Calculated properties

| Formula | Space group | System | Method | Result |
|---|---|---|---|---|
| CrNbTe$_{4}$ | - | 2D slab, biaxially strained in plane by +4% | GGA-PBEsol | electron work function 4.93 eV |
| trigonal Sn$_{3}$TiS$_{4}$Se$_{4}$ | P-3m1 | - | LDA | calculated lowest direct bandgap 0.265 eV |